First-principles data

r2SCAN meta-GGA predicts that Zr2Pa3N5 (R-3m, #166) has a bulk modulus B of 236 GPa.

r2SCAN meta-GGA gives B2 PdCu (Pm-3m) a bulk modulus B of 174 GPa.

r2SCAN meta-GGA predicts that AlLi5HF7 (P2_13, #198) has a bulk modulus B of 56 GPa.

r2SCAN meta-GGA gives GaBe2Si2N5 (P2_1, #4) a bulk modulus B of 224 GPa.

r2SCAN meta-GGA gives Ir5Y4 (P6_3/mmc, #194) a bulk modulus B of 129 GPa.

r2SCAN meta-GGA predicts that Sn5Te6 (R-3m) has a bulk modulus B of 29 GPa.

DFT (PBEsol) predicts that RbTi3N4 (R-3m) has a bulk modulus B of 181 GPa.

r2SCAN meta-GGA gives Zn11Sr (I4_1/amd, #141) a bulk modulus B of 82 GPa.